* ScIrAu2 (P4/mmm), neutral H interstitial, 32-atom cell: vdW-DF3-opt2 near-Fermi-level density of states (DOS, window half-width ≈ 0.4 eV) 0.213 states/eV per atom
* LaPtGa3 (I4mm): r2SCAN+SOC (remark: doubtful: it includes the strain energy of another functional's geometry) ΔHf -0.91 eV per atom
* Mg3Y2 (P4/mmm), neutral missing Mg atom (site 4 of 4), 40-atom cell: r2SCAN near-Fermi-level density of states (DOS, window half-width ≈ 0.4 eV) 0.832 states/eV per atom
* CoAs2O6 (P-31m), (11-20) face, 4.8 Å film: HSE06 (remark: not the ground state) net spin moment 0.33 μB per atom